Compound & Space group & System & Theory & Remark & Formation energy [eV per atom] & experiment \\
\hline
ordered Ga$_{0.5}$Al$_{0.5}$As & Cm, No. 8 & - & PBE+D3(BJ) & doubtful: it includes the strain energy of another functional's geometry & -0.35 & - \\
La4 N1 P3 & Pm-3m, No. 221 & - & PBE & - & -1.35 & - \\
ordered Al$_{0.75}$In$_{0.25}$P$_{0.5}$Sb$_{0.5}$ & Cm, No. 8 & - & PBEsol & doubtful: it includes the strain energy of another functional's geometry & -0.26 & - \\
orthorhombic Sb$_2$Se$_3$ & Pnma, No. 62 & - & LDA & - & -0.21 & formation enthalpy -128.7 kJ/mol, or -0.2668 eV/atom (298.15 K, weighted average of two determinations, calorimetry) \\
Nb1 S1 Se1 & R3m, No. 160 & 2D slab, layer count 1 & LDA & doubtful: it includes the strain energy of another functional's geometry & -1.01 & - \\
Ga1 Se1 Te1 Tl1 & P3m1, No. 156 & - & LDA & doubtful: it includes the strain energy of another functional's geometry & -0.20 & - \\
In4Al3GaN8 & Pm & - & SevenNet-0 (machine-learned potential) & - & -0.50 & - \\
pyrite-type MgTe$_2$ & Pa-3, No. 205 & - & SevenNet-0 (machine-learned potential) & - & -0.56 & - \\
Fe2PtNi & Pmmm & - & PBEsol & - & -0.12 & - \\
ordered In$_{0.25}$Ga$_{0.5}$Al$_{0.25}$Sb & Cm, No. 8 & - & r2SCAN & - & -0.23 & - \\
alpha-SnO & P4/nmm, No. 129 & - & LDA & doubtful: it includes the strain energy of another functional's geometry & -1.52 & formation enthalpy -70 kcal/mol \\
ordered Al$_{0.5}$In$_{0.5}$B$_2$N$_3$ & Cm, No. 8 & - & PBE+D3(BJ) & doubtful: it includes the strain energy of another functional's geometry & -0.66 & - \\
Sb2 Se2 Sn1 Te2 & R3m, No. 160 & - & PET-OMat-S+D3(BJ) (machine-learned potential) & - & -0.25 & - \\
H1 Si3 & P-3m1, No. 164 & - & WC & doubtful: it includes the strain energy of another functional's geometry & 0.03 & - \\
Sn3SeS5 & - & sheet & MACE-MPA-0 (machine-learned potential) & - & -0.38 & - \\
Co1 Mn1 O6 Sn2 & R3, No. 146 & - & PBEsol & not the ground state & -1.39 & - \\
Hf2 O6 Pb1 Sr1 & I-42m, No. 121 & - & PBEsol & - & -3.08 & - \\
Bi1 Sb1 Sn1 Te4 & R3m, No. 160 & 2D slab, layer count 1 & PET-OMat-S (machine-learned potential) & doubtful: it includes the strain energy of another functional's geometry & -0.21 & - \\
α-cristobalite-like CO2 & P41212 & - & LDA & doubtful: it includes the strain energy of another functional's geometry & -1.24 & - \\
Mg2Ti3SnO10 & Cm & - & r2SCAN & doubtful: it includes the strain energy of another functional's geometry & -2.99 & - \\
layered hexagonal AlN & - & - & MACE-MPA-0 (machine-learned potential) & - & -1.34 & AlN (P63mc): formation enthalpy -322 kJ/mol \\
ordered Si$_{0.5}$Ge$_{0.5}$ & P1, No. 1 & - & AM05 & doubtful: it includes the strain energy of another functional's geometry & 0.14 & - \\
Ba3 Mo1 O8 Ti1 & R3m, No. 160 & - & revPBE & doubtful: it includes the strain energy of another functional's geometry & -2.66 & - \\
Sn2GeSiO8 & C2/m & - & PBE & - & -1.73 & - \\